DFT results

formula & space group & case & functional & remark & result \\
\hline
SnF$_{4}$(001) & - & reaction Sn* + 4 F* + 2 C2H6(g) → Sn vacancy + SnF2(C2H5)2(g) + 2 HF(g) at a top Sn atom (originally bonded to 6 F), periodic surface cell, 1.65 nm² in area & ωB97M-V//r2SCAN+rVV10 & r2SCAN+rVV10 missed its lab check on which materials etch & energy change of the overall reaction per etched atom 5.22 eV \\
Si(100)-(2×1), with one F on each dimer atom & - & etch step (*Si)2(*SiF)SiF → the surface without it + SiF2(g) (SiF2 leaving, with its neighbour's F; biaxially strained by -2%), 1.14 nm² cell & r2SCAN+rVV10 & the saddle covers only part of the step & ΔZPE for the barrier (transition state minus initial state) -0.04 eV \\
adlayer of CH$_{3}$ on the Al termination of NiAl(100) & - & slab area 1.0 × 10⁻¹⁴ cm² per cell & rev-vdW-DF2 & not checked against measurements & ΔE$_{ads}$ per adsorbate (mean, 1.0 nm^-2, negative = exothermic) -2.71 eV; ΔE$_{ads}$ per adsorbate (mean, 6.0 nm^-2, negative = exothermic) -2.64 eV; ΔE$_{ads}$ per adsorbate (mean, 7.0 nm^-2, negative = exothermic) -2.59 eV; ΔE$_{ads}$ per adsorbate (mean, 8.0 nm^-2, negative = exothermic) -2.54 eV; ΔE$_{ads}$ per adsorbate (mean, 9.0 nm^-2, negative = exothermic) -2.47 eV; ΔE$_{ads}$ per adsorbate (mean, 10.0 nm^-2, negative = exothermic) -2.30 eV \\
bare Au(111) substrate & - & ordered monolayer of the phosphonic acid C12H24F3O3P (R-PO(OH)2 → RPO3H* + ½ H2, R = 12,12,12-trifluorododecyl), packing density 3.43 molecules/nm², 1 per supercell & rev-vdW-DF2 & not checked against measurements; without the herringbone reconstruction & SAM formation energy per molecule vs the unfunctionalized surface and gas-phase precursor (negative if exothermic) -1.38 eV; reaction energy per unit area relative to the uncoated surface and gas-phase molecules (negative = favorable) -4.7 eV/nm²; surface work function prior to functionalisation 5.46 eV \\
aqueous oxidation of the Si-Si bond of SiH(OSiH3)(SiH3)-SiH3 (a cluster model of silicon's native oxide) by ClO⁻ & - & etchant conc. 1 M, single-step oxidation, 3 added explicit H₂O & LC-ωPBE-D3(BJ)/SMD//B3LYP-D4 & this method missed its lab check; the change with temperature is unreliable; only the oxidant's O transfer was searched, and its Cl transfer may be much faster & base-10 logarithm of the per-bond Eyring rate in s⁻¹ at 80 °C and an etchant concentration of 1 mol L⁻¹ 3.5 \\
amorphous In-Zn mixed oxide with a molar In-to-Zn ratio of 1:3 & - & Zn atom (bonded to 4 O; 3.60 Å from the defect) at an O vacancy (charge 0; the missing O was bonded to 4 Zn; nearest metals Zn at 1.2 Å, Zn at 1.5 Å, Zn at 2.6 Å, Zn at 3.0 Å and Zn at 3.0 Å) & r2SCAN & such values missed their lab check; a learned potential made the glass; it may ionize in a larger cell; includes a lasting rearrangement of the glass & nuclear quadrupole coupling constant C_Q of ⁶⁷Zn 16.5 MHz; electric-field-gradient (EFG) asymmetry η 0.86 \\
SiH$_{4}$* dissociation to SiH$_{3}$* + H* on the (10$\bar{1}$2) face of Si-terminated NbSi$_{2}$ carrying 7.8 CH$_{3}$O per nm² & - & slab area 1.53 × 10⁻¹⁴ cm² per cell & harmonic transition-state theory on RPBE//rev-vdW-DF2 & the surface itself rearranges; an adsorbed state may be short-lived; it may split as it lands; the layer rearranges into a higher form than its reference, and a lower one may exist; no saddle was found on the path & log10 k$_{f}$(200 °C) in s⁻¹ -3.1; log10 k$_{f}$(300 °C) in s⁻¹ -0.9; log10 k$_{f}$(400 °C) in s⁻¹ 0.7 \\
wurtzite AlN & - & vacancy–S complex (V$_\text{N}$–S$_\text{N}$), charge +1, spin 1/2, about C1 symmetry, nucleus: Al with 2 N at 1.87 to 1.88 Å and 1 S at 2.27 Å, with the most spin & r2SCAN on HSE06 geometries & the isotropic part lacks core polarization & ²⁷Al Fermi contact coupling A$_{iso}$ 290 MHz; ²⁷Al anisotropic hyperfine constant b (A∥ = a + 2b) 23.4 MHz \\
GaP & F$\bar{4}$3m, #216 & lithium interstitial at a coherent twin boundary (CTB) lying on (111), rotation-type twin boundary, +1 charge state, with respect to its preferred bulk site on the energetically favored side of the polar interface & HSE06 on r2SCAN geometries (VASP) & not checked against measurements; a relaxation didn't converge; uncertain by about 0.005 eV from the potential step across the fault & relative energy of the site coordinated by 4 P, 2.8 Å from the fault centre towards the anion-terminated face -0.012 eV \\
β-N$_{4}$Si$_{3}$ & - & Ti–B complex (Ti$_\text{Si}$–B$_\text{Si}$), charge 0, spin 1/2, about Cs symmetry, nucleus: B with 4 N at 1.57 to 1.63 Å, part of the defect, 1.63 Å from the atom with the most spin & PBEsol on HSE06 geometries & - & a$_{iso}$(¹¹B) -10.7 MHz; axial part b of the boron-11 hyperfine tensor (where A∥ = a + 2b) 1.29 MHz; ¹¹B quadrupolar coupling constant C$_{Q}$ -0.43 MHz; N↑ − N↓ in the atom's Voronoi cell -0.005 electrons \\
H-terminated Ge(001)-(2×1) & - & reaction AsH3(g) + H* → AsH2* + H2(g) (exchange with a surface group; the two bonds swap partners) at a surface Sn atom next to Ge, slab model with a 2.56 nm² lateral cell & transition-state theory on rev-vdW-DF2//r2SCAN+rVV10 & not checked against measurements & log10 of the reaction rate per free site in s⁻¹ from the gas at 1 Torr and 300 °C -7.1; log10 of the reaction rate per free site in s⁻¹ from the gas at 1 Torr and 400 °C -5.6; log10 of the reaction rate per free site in s⁻¹ from the gas at 1 Torr and 500 °C -4.4 \\
bixbyite O$_{3}$Sc$_{2}$ & - & Pt substitutional on Sc, Wyckoff position 24d, coordinated by 6 O at an average distance of 2.12 Å & HSE06 & spin-orbit coupling matters here, and is left out; less sure for a partly filled d or f shell; the host's gap may be too narrow & double donor level (2+/1+) above E$_{v}$ 0.81 eV; double donor level (2+/1+) below E$_{c}$ 4.90 eV; transition level (1-/3-) above E$_{v}$ 4.25 eV; transition level (1-/3-) below E$_{c}$ 1.46 eV \\